Calculated properties

crystal	symmetry	system	measured	theory	remark	formation energy [eV atom⁻¹]
AgCo4Ru3	Cm	-	-	PET-OMat-S (machine-learned potential)	-	0.3
NbSb	P213	-	-	PBEsol+SOC	doubtful: it includes the strain energy of another functional's geometry	-0.3
InCoMn2	F-43m	-	-	PBEsol	doubtful	0.1
Zn2Co3Nb	P4/mmm	-	-	PET-OMat-S (machine-learned potential)	-	-0.1
CaSc2Pt3	P4/mmm	-	-	PBEsol	-	-1.1
MgHf4N2O	P-6m2	-	-	r2SCAN	-	-1.6
Zr2HfCr2S8	C2/m	-	-	PET-OMat-S (machine-learned potential)	-	-1.2
Ni6Zn2N	P4/mmm	-	-	r2SCAN	-	-0.2
CuCo4Ti5	P4/mmm	-	-	SevenNet-0 (machine-learned potential)	-	-0.4
Pt2Hf	I4/mmm	-	-	SevenNet-0 (machine-learned potential)	-	-1.1
InSiTe3	P-31m	-	-	r2SCAN+D4	doubtful: it includes the strain energy of another functional's geometry	-0.3
GaInAl2Se2S2	P1	-	-	rev-vdW-DF2	doubtful: it relaxed to a cell whose proportions differ from the given one's by over 8%	-0.7
W4HfSe10	P-3m1	-	-	r2SCAN+rVV10	-	-0.5
W5Se6Te4	P-3m1	-	-	LDA	doubtful: it includes the strain energy of another functional's geometry	-0.2
Cu3Mg3As4	P-43m	-	-	r2SCAN+D3(BJ)	doubtful: it includes the strain energy of another functional's geometry	-0.2
PtCu5Ti4	P3m1	-	-	r2SCAN	doubtful: it includes the strain energy of another functional's geometry	0.1
Hf2CuBiN4	Cmcm	-	-	HSE06	doubtful: it includes the strain energy of another functional's geometry	-0.6
GaSrB2O6	R-3	-	-	PBEsol	-	-2.3
Sr3RuFe2O9	P4/mmm	-	-	r2SCAN	-	-2.2
Pb13Sn2Si	P3m1	-	-	r2SCAN+rVV10	doubtful: it includes the strain energy of another functional's geometry	0.3
SnGaMg5Ca	C2/c	-	-	r2SCAN+D3(BJ)-ATM	-	-0.2
Pd3MnHf4	P4/mmm	-	-	PBEsol	-	-0.5
ZnSnCd3Te5	R3m	-	-	PBEsol	-	-0.3
PuSb	Pm-3m	-	PuSb (Fm-3m): formation enthalpy -0.77732 eV/atom (298 K)	LDA	-	-0.5
Ga2CoMgCa	P4/mmm	-	-	r2SCAN	doubtful: it includes the strain energy of another functional's geometry	-0.2
CoAu2Nb	P4/mmm	-	-	HSE06	doubtful: the cell isn't fully relaxed	0.1
HgPtBa2N	P4/mmm	-	-	HSE06	-	-0.5
MgYPd5AsP	P4mm	-	-	r2SCAN	-	-0.8
K4Sn4As2BiSb	I4mm	-	-	PBEsol	-	-0.2
Co3Sn4	C2/m	spins ferromagnetic	-	r2SCAN	doubtful: it includes the strain energy of another functional's geometry	0.1
AgW4	I4/m	-	-	r2SCAN	-	0.5
MgHgTe2	C2/c	-	-	HSE06	doubtful: it includes the strain energy of another functional's geometry	-0.6